First-principles data

Within r2SCAN, RbNbNiS₃ in P2₁/m is found to have a g(E_F) of 0.079 per eV per atom.